First-principles data

* molybdenum (Mo) [Im$\bar{3}$m, cubic], ordered alloy formed by replacing 1 out of every 16 Mo atoms with Os, uncharged Mo$_{15}$Os ordered cell, symmetry Pm-3m, pulled along [100] under uniaxial stress: DFT-r2SCAN spacing of the Mo-Mo neighbours stretched most by the load at 0% strain in tension 3.160 Å, spacing of the Mo-Mo neighbours stretched most by the load at 1% strain in tension 3.192 Å, spacing of the Mo-Mo neighbours stretched most by the load at 2.5% strain in tension 3.240 Å, spacing of the Mo-Mo neighbours stretched most by the load at 5% strain in tension 3.321 Å, spacing of the Mo-Mo neighbours stretched most by the load at 7.5% strain in tension 3.404 Å, spacing of the Mo-Mo neighbours stretched most by the load at 10% strain in tension 3.490 Å
* tungsten carbide (WC) [P$\bar{6}$m2, hexagonal], Be impurity, rich limits from the elemental reference phases or the onset of spontaneous vacancy formation, neglecting secondary compound phases: DFT-r2SCAN (remark: this method missed its lab check; may not be converged with the cell's size; this route is in doubt) activation energy for W-vacancy-mediated diffusion at equilibrium under W-rich conditions, referenced to the most stable site 12.81 eV, equilibrium activation energy for diffusion by the W vacancy mechanism, relative to its most stable site (C-rich limit) 11.88 eV
* tantalum disilicide (TaSi$_2$) [P6$_2$22, hexagonal], O diffusing interstitially, slowest direction, parallel to [001]: r2SCAN+rVV10 + harmonic transition-state theory on rescaled r2SCAN geometries and vibrations (remark: not checked against measurements; reaching this path from the most stable site may cost more) log10 of the diffusion coefficient in m²/s at 100 °C -16.0, log10 of the diffusion coefficient in m²/s at 400 °C -11.9, log10 of the diffusion coefficient in m²/s at 800 °C -9.9, Arrhenius activation energy E$_a$ of diffusion at 400 °C 0.69 eV, base-10 logarithm of the Arrhenius prefactor for diffusion in m²/s at 400 °C -6.7
* hydroxylated m-HfO$_2$($\bar{1}$11) with 2.3 terminal and 2.3 bridging OH groups per nm², band of the bend of OH bonded to two Hf (the higher in wavenumber of 2 such; 2 modes per cell) at the reacting site before the step O-H* + SiH3(NSi2H6) → O-SiH3* + disilazane, cell covering 1.3 square nanometres: DFT-PBEsol (remark: not checked against measurements) absolute IR intensity A per cell (E-field perpendicular to the surface) 0.7 km/mol
* amorphous gallium zinc oxide with an atomic Ga:Zn ratio of 2:1, O atom (bonded to 2 Ga and 1 Zn; 3.16 Å from the defect) at an O vacancy holding one H (charge +1; as H on metal; the missing O was bonded to 3 Ga; nearest metals Ga at 1.7 Å, Ga at 2.1 Å, Ga at 3.0 Å, Ga at 3.0 Å and Zn at 3.1 Å): HSE06 on r2SCAN geometries (remark: such values missed their lab check; a learned potential made the glass) electric quadrupole coupling constant C_Q of the O-17 nucleus -4.72 MHz
* gaseous Ir(cod)Cp, cod: 1,5-cyclooctadiene: ωB97X-D3(BJ) molecular dipole moment 0.89 D
* amorphous indium gallium zinc oxide with an atomic ratio of In:Ga:Zn = 1:2:1, O atom (bonded to 2 In, 1 Ga and 1 Zn; to 2 In and 1 Ga without the defect; 3.29 Å from the defect) at interstitial H (charge -1; as a hydroxyl; nearest metals Ga at 2.3 Å, Ga at 2.4 Å, In at 2.5 Å, Ga at 2.6 Å and In at 2.9 Å): DFT-r2SCAN (remark: not checked against measurements; a learned potential made the glass; metals trap two of the electrons, and in HSE06 such forms are almost never as stable as charge +1; includes a lasting rearrangement of the glass; without the cell's charged background, about 0.2 eV higher per unit of positive charge; with the core hole its sign may differ) initial-state O 1s binding energy relative to the average for oxygen in the defect-free film 0.21 eV, change in the atom's initial-state O 1s binding energy on introducing the defect -0.29 eV
* H_i defect in amorphous In-Sn-Zn oxide, cation ratio In:Sn:Zn = 3:1:2, 145-atom cell, configuration 2: HSE06 (relaxed in HSE06) + transition-state theory with r2SCAN prefactors (remark: a learned potential made the glass; the activation energy is too high, to judge by measurements on In-Ga-Zn oxides) diffusion activation energy of the defect (charge state +1, 100–400 °C) 0.96 eV, log10 of the Arrhenius prefactor of the diffusivity in cm²/s for charge +1 between 100 and 400 °C -2.2
* 4H-silicon carbide, pair made of substitutional Mg on the Si site and substitutional vanadium on the Si site, 4H polytype, charge -2, spin 1/2, on the quasi-cubic site of Si and the quasi-cubic site of Si, about C1 symmetry, nucleus: Si with 4 C at 1.86 to 1.89 Å, 3.07 Å from the atom with the most spin, mean of 2 alike: DFT-HSE06 (remark: the isotropic part lacks core polarization) ²⁹Si HFC A$_{xx}$ (principal value of smallest magnitude) -29.9 MHz, ²⁹Si A-tensor principal component of second-largest magnitude -30.3 MHz, ²⁹Si HF tensor principal value A$_{ii}$ (largest in magnitude) -35.0 MHz
* reaction Ir(cod)(Cp)* → Ir(cyclo[CCHCHCHCH])(cod)* + H* on Ir(211) precovered with 5.5 H per nm², 1.82 nm² cell, cod: 1,5-cyclooctadiene: rev-vdW-DF2 (remark: this method missed its lab check on clean surfaces' barriers; an adsorbate's ring lies on the surface, and has nearly left its metal; the barrier may be far too high, as the path may not begin at the reactant's lowest pose) E$_{TS}$ − E$_{IS}$, with the adsorbed reactant as initial state 0.51 eV
* amorphous In-Ga-Zn oxide (In:Ga:Zn = 3:2:1), O atom (bonded to 2 In and 2 Ga at 1.90 to 2.43 Å), defect-free, quenched sample 4: DFT-r2SCAN (remark: such values missed their lab check; a learned potential made the glass) electric quadrupole coupling constant C_Q of the O-17 nucleus 3.68 MHz, quadrupolar asymmetry 0.26
* pristine NiSi(010) in the Pnma setting with b as the smallest lattice parameter, C atom (bonded to 3 H and N; one of 6 alike) of intact adsorbed ZrCp(NMe2)3, surface coverage 0.44 nm⁻²: r2SCAN on r2SCAN+rVV10 geometries (remark: the thin slab distorts; the surface is metastable, as it has a lower form; partly dissociated, with a bond stretched by over 18%) Bader charge on C in the ground state 0.37 e, max–min spread in initial-state C 1s chemical shifts among like atoms 0.56 eV
* platinum dialuminide (PtAl$_2$) [Fm$\bar{3}$m, cubic], $\mathrm{Ga_{Al}}$ center, rich limits from the elemental reference phases or the onset of spontaneous vacancy formation, neglecting secondary compound phases: DFT-r2SCAN (remark: not checked against measurements) dissolution energy of Ga from bulk Ga (Pt-rich) -0.98 eV, dissolution energy of Ga from bulk Ga (Al-rich) 0.47 eV
* OH$_2$_Se defect in free-standing single-layer 2H-WSe$_2$: dielectric-dependent range-separated hybrid r2SCAN (remark: depends on the cell's size; the same atoms are lower as another defect; such values missed their lab check) (-/0) thermodynamic transition level above the valence band edge 2.41 eV, (-/0) thermodynamic transition level below the conduction band edge 0.17 eV, ε(0/-1) − E$_{vac}$ -3.36 eV
* a shorted capacitor of wurtzite ZnO (0001) between V-ended VN(111) electrodes, 8 cation planes thick, rock-salt VN strained to fit the film, single domain: r2SCAN+rVV10 (remark: not checked against measurements; an electrode reconstructed; an interface reacted; carriers spilled into the film in r2SCAN+rVV10, so barriers and fields reflect a pinned band edge, not the interface) P$_z$(film center)/P$_z$(bulk) 104 %
* loss of one F atom from adsorbed SiFCH3 to the Co/Si-terminated CoSi2(110) surface, leaving SiCH3* and F*: harmonic transition-state theory on optB88-vdW//rev-vdW-DF2 (remark: the same calculation in rev-vdW-DF2 missed its lab check on barriers) log₁₀ of the forward rate constant k$_f$ (s⁻¹) at 200 °C 5.7, log₁₀ of the forward rate constant k$_f$ (s⁻¹) at 300 °C 6.9, log₁₀ of the forward rate constant k$_f$ (s⁻¹) at 400 °C 7.7, lg(k$_{rev}$/s⁻¹) at 300 °C, site-normalised, unit coverages 5.8
* Si dangling bond (backed by two O and one Si) with Sb in place of the Si near the interface of SiO2 on Si0.75Ge0.25(110) strained to Si, 1.4 Å deep in a-SiO$_2$, measured from interface 1: HISS (remark: one site in one model; shallow levels aren't counted) equilibrium defect charge state across the full band gap of Si$_{0.75}$Ge$_{0.25}$ 0.00 e
* α-cristobalite SiO2(101) with 4.9 single silanols per nm², reaction Si-O-H* + SiMe3(NMe2) → Si-O-SiMe3* + HNMe2 (next cycle's ligand exchange; following O-H* + SiCl4 → O-SiCl3* + HCl and then O-SiCl3* + H2O → O-SiCl2(OH)* + HCl and then O-SiCl2(OH)* + H2O → O-SiCl(OH)2* + HCl and then O-SiCl(OH)2* + H2O → O-Si(OH)3* + HCl; the grafted Si is bonded to one O of the surface), 1.63 nm² cell: HSE06-D3(BJ)//r2SCAN+rVV10 with a CCSD(T) cluster correction (remark: r2SCAN+rVV10 missed its lab check on barriers; a barrierless path may exist) activation energy E$_a$ measured from the adsorbed state 0.79 eV, relative energy of the TS (separated reactants = 0) -0.21 eV, reverse energy barrier from the product state before desorption 1.14 eV
* h-boron nitride [P6$_3$/mmc, hexagonal], $\mathrm{Al_{B}}$-$\mathrm{Al_{B}}$ complex, at the measured lattice, charge +1, spin 1/2, about C2 symmetry, nucleus: N with 1 B at 1.41 Å and 2 Al at 1.80 Å, with the most spin: DFT-HSE06 ¹⁴N HFC principal value A$_{ii}$ (lowest in magnitude) -12.8 MHz, principal component of A(¹⁴N) with the second-largest magnitude -14.0 MHz, A(¹⁴N) principal value (largest in magnitude) 91.7 MHz, core-polarization contribution to the ¹⁴N isotropic hyperfine coupling constant -34.9 MHz
* Y$_2$Si$_2$O$_7$ (amorphous), reaction Si-O + NH3 → Si-NH2 + H-O of one molecule with one Si-O bond, in the product, for one typical 1.64 Å Si–O bond, with the attacked Si bonded to 4 O and the leaving O to 2 Si and 1 Y at 101° and 121° to the bond: r2SCAN+rVV10 (remark: a learned potential made the glass; other bonds change too) interatomic distance from the attacked Si center to the leaving-group O 3.24 Å, distance between the attacked Si and the N of the molecule 1.72 Å, d(N_molecule–H_transferred) 3.02 Å, d(O_leaving–H_transferred) 1.07 Å
* OH-terminated amorphous InGaZnO$_4$ (6.9 OH nm⁻²), band of the umbrella of CH3 bonded to C (mixed with the bend of CH bonded to two C and O; 2 modes per cell) at the reacting site after the step O-AlMe(OiPr)* + H2O → O-Al(OH)(OiPr)* + CH4 (earlier: AlMe2(OiPr) monomer binds at O-H and loses Me as CH4), cell covering 1.2 square nanometres: DFT-PBEsol (remark: such values missed their lab check in r2SCAN+rVV10; one small patch, and a learned potential made the glass; the product may have lower forms) intensity-weighted centroid of the harmonic frequencies 1337 cm^-1
* clean Cu(111) surface, Ge atom (bonded to 4 O, and to Cu of the surface) of intact adsorbed Ge(OMe)4, surface coverage 1.14 nm⁻²: RPBE ΔSCF on r2SCAN+rVV10 geometries (remark: its lab check passed, but had no case like this; a 3p hole stands in for the 3d one; at best metastable, as a reacted form is lower) E$_B$(Ge 3d5/2) (E$_F$ = 0, calibrated to one experimental line) 29.79 eV
* 2×1-reconstructed Si(100) slab with both atoms of every dimer singly H-terminated, O atom (in NO; bonded to N) of reacted NO (inserted into a surface Si-Si bond), surface coverage 0.85 nm⁻²: r2SCAN on r2SCAN+rVV10 geometries (remark: other products may be lower; less sure, as electrons probably drifted into a level that the hole pulls down) net Bader charge of the core-ionized oxygen atom, core-hole charge included -0.41 e, μ$_{spin}$(O) with the core hole 0.04 μ_B, gain in QTAIM electron population of the adsorbate due to the core hole (exaggerates the charge transfer) 0.80
* wurtzite cadmium selenide, $\mathrm{Pd_{i}}$ center: r2SCAN+rVV10 with HSE06 band edges (remark: a lower state may be missing; a further charge may be stable; a charge may not be stable) maximum stable charge state, q$_{max}$ 2 e